| crystal | space group | system | method | result |
|---|---|---|---|---|
| Ti3CN2 | P-3m1 | (10-10) facet, 5.2 Å thick | DFT (PBEsol) | average nearest-neighbour interatomic distance 1.922 angstrom; vertical distance between the film's topmost and bottommost nuclei 3.972 angstrom; shortest interatomic contact 1.890 angstrom |
| wurtzite CdTe | - | (10-10) facet, 12.1 Å thick | DFT (PBE) | average nearest-neighbour interatomic distance 2.813 angstrom; vertical distance between the film's topmost and bottommost nuclei 9.968 angstrom; shortest interatomic contact 2.741 angstrom |
| ordered Hf0.5Zr0.5Se2 | C2/m | 2D form, 2 ML | PBE+D3(BJ) | average nearest-neighbour interatomic distance 2.672 angstrom; distance between the outermost atomic planes 9.269 angstrom; mean spacing of neighbouring layers 6.081 angstrom |
| NbSSe | P-3m1 | 2D form, 1 layer thick | PBE+D3(BJ) | average nearest-neighbour interatomic distance 2.510 angstrom; distance between the outermost atomic planes 3.243 angstrom; lattice parameter a 3.371 angstrom |
| Ti3Ta3Ru4Cu2 | P-3m1 | (10-10) facet, 3.8 Å thick | DFT (PBE) | average nearest-neighbour interatomic distance 2.474 angstrom; vertical distance between the film's topmost and bottommost nuclei 2.465 angstrom; shortest interatomic contact 2.313 angstrom |
| ordered Cd0.25Hg0.25Zn0.5S | P3m1 | (11-20) facet, 9.8 Å thick | DFT (PBEsol) | average nearest-neighbour interatomic distance 2.338 angstrom; vertical distance between the film's topmost and bottommost nuclei 8.507 angstrom; shortest interatomic contact 2.236 angstrom |
| Hg3SeTe2 | P3m1 | (11-20) surface, 4.5 Å film | DFT (PBEsol) | average nearest-neighbour interatomic distance 2.671 angstrom; vertical distance between the film's topmost and bottommost nuclei 2.946 angstrom; shortest interatomic contact 2.579 angstrom |
| SiC | P3m1 | (11-20) facet, 7.7 Å thick | DFT (PBEsol) | average nearest-neighbour interatomic distance 1.728 angstrom; vertical distance between the film's topmost and bottommost nuclei 6.388 angstrom; shortest interatomic contact 1.358 angstrom |
| CsNiCl3-type CsCdBr3 | - | (10-10) facet, 13.7 Å thick | DFT (PBE) | average nearest-neighbour interatomic distance 3.005 angstrom; vertical distance between the film's topmost and bottommost nuclei 11.32 angstrom; shortest interatomic contact 2.785 angstrom |
| BN | F-43m | (110) surface, 9.0 Å film | DFT (PBE) | average nearest-neighbour interatomic distance 1.527 angstrom; vertical distance between the film's topmost and bottommost nuclei 7.686 angstrom; shortest interatomic contact 1.460 angstrom |
| TaC | - | (110) thin film, thickness ≈ 8 Å, Ti substituted for the outermost Ta | DFT (PBEsol) | average nearest-neighbour interatomic distance 2.107 angstrom; distance between the outermost atomic planes 6.144 angstrom; minimum distance d_min from a substitution site to any atom in the rest of the slab 2.044 angstrom |
| PdZn | - | (101) film, about 9 Å thick, with Mg for the outermost Zn | DFT (PBE) | average nearest-neighbour interatomic distance 2.629 angstrom; distance between the outermost atomic planes 7.218 angstrom; minimum distance d_min from a substitution site to any atom in the rest of the slab 2.706 angstrom |
| Ga2Al3As5 | Cm | (11-20) surface, 6.0 Å film | r2SCAN meta-GGA | average nearest-neighbour interatomic distance 2.437 angstrom; vertical distance between the film's topmost and bottommost nuclei 4.474 angstrom; shortest interatomic contact 2.417 angstrom |
| FePtNi2 | Pmmm | (110) facet, 6.2 Å thick | DFT-LDA | average nearest-neighbour interatomic distance 2.455 angstrom; vertical distance between the film's topmost and bottommost nuclei 4.227 angstrom; shortest interatomic contact 2.410 angstrom |
| Ni2AlSb | Pmm2 | (110) facet, 4.8 Å thick | DFT (PBE) | average nearest-neighbour interatomic distance 2.461 angstrom; vertical distance between the film's topmost and bottommost nuclei 3.165 angstrom; shortest interatomic contact 2.371 angstrom |
| anhydrite-type NaO4Cl | - | (001) facet, 7.1 Å thick | DFT (PBEsol) | average nearest-neighbour interatomic distance 1.605 angstrom; vertical distance between the film's topmost and bottommost nuclei 5.985 angstrom; shortest interatomic contact 1.443 angstrom |
| ordered NbAs1.5P0.5 | - | (010) thin film, about 8 Å thick, orientation given in the ordered crystal's axes, with antimony in place of the outermost arsenic | DFT (PBEsol) | average nearest-neighbour interatomic distance 2.552 angstrom; distance between the outermost atomic planes 8.010 angstrom |
| RuIn3 | P42/mnm | (001) facet, 10.8 Å thick | r2SCAN meta-GGA | average nearest-neighbour interatomic distance 2.678 angstrom; vertical distance between the film's topmost and bottommost nuclei 10.58 angstrom; shortest interatomic contact 2.638 angstrom |
| B20 NiSi | - | (001) facet, 4.5 Å thick | DFT (PBEsol) | average nearest-neighbour interatomic distance 2.272 angstrom; vertical distance between the film's topmost and bottommost nuclei 2.829 angstrom; shortest interatomic contact 2.254 angstrom |
| ordered Hf0.25Ti0.75 | P4/mmm | (110) facet, 4.2 Å thick | DFT (PBE) | average nearest-neighbour interatomic distance 2.719 angstrom; vertical distance between the film's topmost and bottommost nuclei 2.042 angstrom; shortest interatomic contact 2.672 angstrom |
| InS | R3m | 2D form, 2 ML | PBE+D3(BJ) | average nearest-neighbour interatomic distance 2.532 angstrom; distance between the outermost atomic planes 13.23 angstrom; mean spacing of neighbouring layers 8.053 angstrom |
| NbMoS4 | Cm | 2D form, 1 layer thick | PBE+D3(BJ) | average nearest-neighbour interatomic distance 2.427 angstrom; distance between the outermost atomic planes 3.174 angstrom; lattice parameter a 3.231 angstrom; b lattice parameter 11.21 angstrom |
| Pb3SeTe2 | P-3m1 | (10-10) facet, 7.9 Å thick | DFT (PBE) | average nearest-neighbour interatomic distance 2.999 angstrom; vertical distance between the film's topmost and bottommost nuclei 7.045 angstrom; shortest interatomic contact 2.857 angstrom |
| LiCuBr2 | P-4m2 | 2D form, 4 ML | PBE+D3(BJ) | average nearest-neighbour interatomic distance 2.481 angstrom; distance between the outermost atomic planes 18.46 angstrom; mean spacing of neighbouring layers 5.210 angstrom |